Calculated properties

gallium nitride (GaN), Zn_Ga–Cd_Ga, charge 0, spin 1, about C1 symmetry, nucleus: Ga with 4 N at 1.93 to 1.95 Å, 4.8 Å from the atom with the most spin by PBEsol on HSE06 geometries → quadrupole coupling eQVzz/h of ⁶⁹Ga 9.58 MHz, net spin on the atom (in its Voronoi cell) 0.001 electrons
monoclinic gallium oxide, S_O–N_O, charge 0, spin 1/2, on the O site with 3 Ga at a mean 1.91 Å and the O site with 3 Ga at a mean 1.87 Å, about C1 symmetry, nucleus: Ga with 3 O at 1.84 to 1.87 Å and 1 N at 1.89 Å, 1.89 Å from the atom with the most spin by PBEsol on HSE06 geometries (remark: this charge is never the stable one) → quadrupole coupling eQVzz/h of ⁶⁹Ga 15.5 MHz, net spin on the atom (in its Voronoi cell) 0.001 electrons
4H-silicon carbide, Ga_Si–B_C, 4H polytype, charge -1, spin 1/2, on the hexagonal site of Si and the quasi-cubic site of C, about Cs symmetry, nucleus: Ga with 3 C at 1.98 Å and 1 B at 2.12 Å, part of the defect, 2.12 Å from the atom with the most spin by hybrid DFT (HSE06) → quadrupole coupling eQVzz/h of ⁶⁹Ga 37.3 MHz, field-gradient asymmetry η 0.04, net spin on the atom (in its Voronoi cell) 0.150 electrons, net s spin on the atom (in its PAW sphere) 0.008 electrons, net p spin on the atom (in its PAW sphere) 0.122 electrons, net d spin on the atom (in its PAW sphere) 0.016 electrons
alpha-alumina (R-3c, no. 167), N_O–Ga_Al, charge +2, spin 1/2, about C1 symmetry, nucleus: Ga with 5 O at 1.82 to 2.13 Å, part of the defect, 2.64 Å from the atom with the most spin by PBEsol on HSE06 geometries → quadrupole coupling eQVzz/h of ⁶⁹Ga 30.0 MHz, net spin on the atom (in its Voronoi cell) 0.006 electrons
zinc oxide (ZnO), N_O–Ga_Zn, charge +1, spin 1/2, about Cs symmetry, nucleus: Ga with 3 O at 1.87 to 1.88 Å and 1 N at 1.89 Å, part of the defect, 1.89 Å from the atom with the most spin by hybrid DFT (HSE06) → quadrupole coupling eQVzz/h of ⁶⁹Ga -17.2 MHz, field-gradient asymmetry η 0.42, net spin on the atom (in its Voronoi cell) -0.002 electrons, net s spin on the atom (in its PAW sphere) -0.006 electrons, net p spin on the atom (in its PAW sphere) -0.008 electrons, net d spin on the atom (in its PAW sphere) 0.008 electrons
cassiterite (tin dioxide), Ga_Sn–Ga_Sn, charge -1, spin 1/2, about Cs symmetry, nucleus: Ga with 6 O at 1.92 to 2.17 Å, part of the defect, 2.17 Å from the atom with the most spin by hybrid DFT (HSE06) → quadrupole coupling eQVzz/h of ⁶⁹Ga -10.7 MHz, field-gradient asymmetry η 0.08, net spin on the atom (in its Voronoi cell) -0.006 electrons, net s spin on the atom (in its PAW sphere) -0.002 electrons, net p spin on the atom (in its PAW sphere) -0.004 electrons, net d spin on the atom (in its PAW sphere) -0.001 electrons